Calculated properties

DFT (r2SCAN) run on one H trapped in an O vacancy in amorphous InGaZnO4, +1 charge state, H–Zn and H–In bond lengths 1.76 and 1.89 Å, shortest H···O distance 2.76 Å (remark: a learned potential made the glass; this method's wavenumbers just missed their lab check) finished: maximum harmonic vibrational wavenumber of H = 1414 1/cm, Bader charge of the hydrogen atom = -0.47 e